First-principles data

| compound | space group | system | functional | remark | result |
|---|---|---|---|---|---|
| LiLa2FeO6 | R-3, rhombohedral | +0.75% uniaxial strain along [0001] | DFT (PBEsol) | not the ground state | electron effective mass 1.10 m_e |
| YAu3O6 | C2/m, monoclinic | - | HSE06 hybrid DFT | - | calculated smallest direct gap 2.634 eV |
| Pb6CdSe7 | I4/mmm, tetragonal | - | GW (G0W0@r²SCAN) | - | calculated band gap 0.93 eV |
| Pb5S2SeTe2 | I4mm | at 4 GPa | HSEsol | - | calculated band gap 0.29 eV |
| C2H8MgN2O4Se2 | P2_1/c, monoclinic | at 8 GPa | HSE06+D3 | - | calculated smallest direct gap 4.507 eV |
| SnSi4 | I4_1/amd, tetragonal | on the lattice of GeSi4 | DFT (PBEsol) | - | density of states within about 0.2 eV of the Fermi level 0.039 states/eV per atom; shear modulus (Hill average) 44.86 GPa; Young's modulus (Hill average) 119.3 GPa; elastic constant C11 182.0 GPa; elastic constant C12 77.26 GPa; elastic constant C13 94.16 GPa |
| CoNiCu | P3m1, trigonal | at 12 GPa | PBEsol+SOC | - | density of states within about 0.2 eV of the Fermi level 1.003 states/eV per atom; largest spin moment on one atom 1.499 μB; largest orbital moment on one atom, in size 0.059 μB |
| Y2BiO2 | I4/mmm | at 7.5 GPa | DFT-LDA | - | density of states within about 0.2 eV of the Fermi level 0.115 states/eV per atom |
| KGdSeS | P2/m, monoclinic | - | LDA+U+SOC | - | electron effective mass 0.48 m_e |
| Ag2AlGaGeO6 | C2, monoclinic | - | MACE-MPA-0 (machine-learned potential) | - | lowest optical phonon at the zone centre (negative if imaginary) 75.40 cm⁻¹ |
| Pb3Hf2S7 | I4/mmm, tetragonal | - | HSE06 hybrid DFT | doubtful: the result may have an error that comes from the set-up or the analysis | electron effective mass 0.29 m_e |
| Ag4InGaAl2S8 | Amm2 | - | M06-HF | - | calculated band gap 7.34 eV |
| GdO2 | C2/m, monoclinic | - | DFT (PBEsol) | - | lattice constant a 6.545 Å; lattice constant b 3.877 Å; lattice constant c 6.277 Å; density 7.964 g/cm³; mean distance to the nearest neighbour 2.002 Å; β of the conventional cell 97.70 ° |
| YAgCuPb | F-43m | - | PET-OMat-S (machine-learned potential) | without LO-TO splitting | highest zone-center phonon 144 cm-1 |
| Sc3Ti3Rh4In6 | Amm2 | - | MACE-MPA-0 (machine-learned potential) | without LO-TO splitting | highest zone-center phonon 232 cm-1 |
| ZrZn2Ga | P6_3/mmc, hexagonal | - | r2SCAN meta-GGA | - | calculated band gap 0.00 eV |
| HfZrSiP | P-6m2, hexagonal | - | DFT (PBEsol) | - | calculated band gap 0.00 eV |
| NbSn2S6 | C2/m, monoclinic | +1.5% uniaxial strain along [001] | HSE06+D3(BJ) | - | density of states within about 0.2 eV of the Fermi level 0.110 states/eV per atom |
| Hf3NbCN3 | Amm2, orthorhombic | -1.5% biaxial strain in the (001) plane | LAK | - | density of states within about 0.2 eV of the Fermi level 0.279 states/eV per atom |
| Ta4Pt5Pd | P4/mmm, tetragonal | - | DFT (PBEsol) | - | elastic constant C33 426.4 GPa; elastic constant C44 144.6 GPa; Poisson's ratio (Hill average) 0.307; longitudinal speed of sound in a polycrystal 4.653 km/s; transverse speed of sound in a polycrystal 2.454 km/s; elastic Debye temperature 326.2 K |
| MoNi4 | I4/m, tetragonal | +1% biaxial strain in the (110) plane | PET-OMAD-S (machine-learned potential) | - | energy relative to the unstrained cell 2.280 meV/atom; mean in-plane stress, positive in tension 3.238 GPa |
| ScMnSnN | P-6m2, hexagonal | - | HSE06 hybrid DFT | - | magnetic moment 1.07 μB/atom |
| ZnNbF6 | Fm-3m, cubic | - | rSCAN | doubtful: the average over energy may be far from the value at the Fermi level itself, and can even change the other way | density of states within about 0.2 eV of the Fermi level 1.860 states/eV per atom |
| carbon diselenide (CSe2) | P6_3/mmc, hexagonal | - | SOGGA11 | doubtful: it includes the strain energy of another functional's geometry | energy relative to the Cmce structure 822.8 meV/atom |